Computed values

When cesium tetrathiomolybdate (Cs2MoS4) (space group Pnma, no. 62) is calculated with r2SCAN+rVV10, the electron DOS mass mde is 1.5 m_e, the conduction band effective density of states Nc at 300 K is 4.5e+19 per cm³, the energy difference between the first and second conduction bands is 0.05 eV, the mh* is 2.6 m_e, the hole DOS mass mdh is 3.9 m_e and the valence-band effective DOS at 300 K is 2e+20 per cm³.